DFT results

Calculations on the H_i–F_O center in cubic yttrium oxide (charge -1, spin 1/2, about C1 symmetry, nucleus: Y with 6 O at 2.24 to 2.38 Å, 3.66 Å from the atom with the most spin) with PBEsol on HSE06 geometries (remark: hardly checked against measurements for such a metal; the orbital term is left out, and may be large; the isotropic part lacks core polarization) yield a ⁸⁹Y isotropic hyperfine coupling constant of -24.7 MHz and an A_dip(⁸⁹Y) (A∥ = A_iso + 2A_dip) of -2.84 MHz.